[HSE06] cristobalite-type GeO₂ (P4₁2₁2): E_f = -1.68 eV per atom [experiment: GeO2 (phase not stated): formation enthalpy -580 kJ/mol (298 K)]
[r²SCAN] WRe₂Ge (Fm-3m): E_f = 0.24 eV per atom
[r²SCAN] Sr₃NiNb₂O₉ (P-3c1): E_f = -2.97 eV per atom
[r²SCAN] BeCo₂O₄ (Pnma), spin polarisation off: E_f = -1.80 eV per atom